Computed values

| formula | symmetry | method | formation energy per atom [eV atom⁻¹] |
|---|---|---|---|
| triclinic MgScTaO<sub>5</sub> | P-1 | r2SCAN+U | -3.44 |
| monoclinic AgSbSe | P2<sub>1</sub>/c | r2SCAN | -0.10 |
| tetragonal Y<sub>2</sub>PtP<sub>2</sub>S | P4/nmm | r2SCAN+rVV10 | -1.49 |
| orthorhombic Th<sub>2</sub>BC | Cmcm | r2SCAN | -0.30 |
| tetragonal V<sub>3</sub>Cr<sub>5</sub>Ag<sub>2</sub> | P4mm | r2SCAN | 0.10 |
| monoclinic Al<sub>2</sub>MoO<sub>6</sub> | P2<sub>1</sub>/c | r2SCAN | -2.71 |
| orthorhombic Sr<sub>2</sub>C<sub>3</sub> | Pnnm | r2SCAN | -0.17 |
| PtV2O6 | P42/mnm | r2SCAN | -1.98 |